Computed values

r²SCAN run on NaMn2AsO6 (No. 146), element: Na finished: energy above hull (E_hull) of the Na-free host framework = 78 meV/atom
r²SCAN run on NaMnB2O5 (No. 15), element: Na finished: energy above hull (E_hull) of the Na-free host framework = 87 meV/atom
r2SCAN+U run on Na2NiF4 (No. 14), element: Na finished: energy above hull (E_hull) of the Na-free host framework = 96 meV/atom